DFT results

DFT (r2SCAN) predicts that Pb3Zn3WO6(PO4)2 (space group P321) has a specific isochoric heat capacity c_v at T = 298 K of 0.331 J/(g K). DFT (r2SCAN) predicts that Al4TiO8 (space group C2/m, no. 12) (at a temperature of 300 K) has a median phonon MFP for thermal transport of 34 nm, a median speed of heat-carrying phonons of 4.9 km/s and a median relaxation time τ of the heat carriers of 7.1 ps. DFT (r2SCAN) predicts that BaP10 (space group Cmc2_1, no. 36) (at a temperature of 300 K) has a median group velocity of heat-carrying phonons along the direction of highest thermal conductivity of 2.3 km/s and a κ-weighted median phonon lifetime for transport along the most conductive direction of 4.4 ps. r2SCAN+rVV10 gives clausthalite (PbSe) a modulus of volume elasticity of 54 GPa. In experiments on PbSe (Fm-3m), the bulk modulus is 48.5 GPa. r2SCAN + spin-orbit coupling predicts that TiCoBi (space group F-43m) (remark: The undoped crystal's own electrons and holes change the coefficient by 10 μV/K or more up to 10¹⁹ per cm³ at 900 K, and the second set's often at heavier doping and lower temperature too. Those values hang on the gap, and on giving electrons and holes the same relaxation time. HSE06 gives these bands a gap of 1.10 eV) has a thermoelectric power of the undoped crystal at 600 K with density-of-states scattering of 323 uV/K and a thermoelectric power of the undoped crystal at 900 K with density-of-states scattering of 92 uV/K. r2SCAN+rVV10 gives 1T-SnSe2 (space group P-3m1) an axial thermal expansivity (1/a)(da/dT) at 300 K of 9.9 10⁻⁶/K, an α_b (300 K) of 9.9 10⁻⁶/K and an α_c(300 K) of 13.1 10⁻⁶/K. DFT (r2SCAN) predicts that Ag2MgO4 (space group I4_1/a, no. 88) (remark: has imaginary modes; without LO-TO splitting) has an ω_max(Γ) of 613 cm⁻¹. DFT (r2SCAN) gives SrCa2V2O8 (space group R-3, no. 148) (at a temperature of 300 K) a lattice thermal conductivity along the a axis of 1.6 W/(m K), a lattice contribution to the b-axis thermal conductivity of 1.6 W/(m K) and a LTC along the c-axis of 2.1 W/(m K). r2SCAN + spin-orbit coupling predicts that free carriers (electrons) in Na2PtC2 (space group P-3m1, no. 164) (remark: The undoped crystal's own electrons and holes change the coefficient by 10 μV/K or more up to 10¹⁸ per cm³ at 300 K, up to 10¹⁹ at 600 K and up to 10²⁰ at 900 K, and the second set's often at heavier doping and lower temperature too. Those values hang on the gap, and on giving electrons and holes the same relaxation time. r2SCAN usually makes a gap too narrow. HSE06 gives these bands a gap of 0.62 eV) has a maximum S²σ/τ at 900 K for abs(S) ≥ 100 μV/K of 33 ×10¹⁰ W/(m K² s). HSE06 + spin-orbit coupling gives positive charge carriers (holes) in ScIrSi (space group Pnma, no. 62) a Seebeck coefficient S at T = 900 K and doping concentration 1e+18 cm⁻³ of 2 uV/K, a Seebeck coefficient S at T = 900 K and doping concentration 1e+19 cm⁻³ of 3 uV/K, a Seebeck coefficient S at T = 900 K and doping concentration 1e+20 cm⁻³ of 10 uV/K and a Seebeck coefficient S at T = 900 K and doping concentration 1e+21 cm⁻³ of 50 uV/K. DFT (r2SCAN) predicts that Si 2p core-level photoemission in CrB-type ScSi (reference: silicon, in space group 227) has a binding energy below the Fermi energy of 98.46 eV, a ΔBE of -0.33 eV, a core-level shift in the initial-state approximation of 0.00 eV and a final-state relaxation component of ΔBE of -0.33 eV. DFT (r2SCAN) predicts that MgAlO(PO4) (space group P2_1/c, no. 14) (at a temperature of 300 K) has an intragranular κ_lat along the a axis (grain size 100 nm) of 5.1 W/(m K), a b-axis lattice thermal conductivity of a single 100 nm grain of 4.9 W/(m K) and a κ_L along c in a single 100 nm grain of 5.0 W/(m K). DFT (r2SCAN) predicts that pyrochlore Pt2In2O7 (at a temperature of 600 K) has a lattice thermal conductivity of 7.4 W/(m K), a lattice thermal conductivity κ_pure of isotopically pure material of 7.4 W/(m K), a lattice thermal conductivity including grain-boundary scattering (100 nm grains) of 4.3 W/(m K), a lattice heat diffusivity of 2.2 mm²/s, a constant-volume heat capacity of 3.34 MJ/(m³ K) and a mode-heat-capacity-weighted average anharmonic linewidth as a percentage of frequency of 2.6. DFT (r2SCAN) predicts that BiPdSbO6 (space group P312, no. 149) has an rms atomic displacement of bismuth per Cartesian direction at 0 K of 0.032 Å, an rms atomic displacement of palladium per Cartesian direction at 0 K of 0.030 Å, an rms atomic displacement of antimony per Cartesian direction at 0 K of 0.030 Å and an rms atomic displacement of oxygen per Cartesian direction at 0 K of 0.056 Å. DFT (r2SCAN) predicts that LaOSe (space group Cmce, no. 64) has a Fröhlich coupling constant α for electrons of 1.83, a stabilisation energy of the electron polaron of 74 meV, a polaron mass for electrons of 0.97 mₑ, a hole Fröhlich coupling constant of 1.68, a polaronic binding energy of a hole of 67 meV and a polaron-renormalised hole mass of 0.95 mₑ. r2SCAN+rVV10 predicts that CrP2S6 (space group R3, no. 146) (at a temperature of 300 K) has a median phonon MFP for thermal transport of 55 nm, a median speed of heat-carrying phonons of 2.9 km/s and a median relaxation time τ of the heat carriers of 16 ps.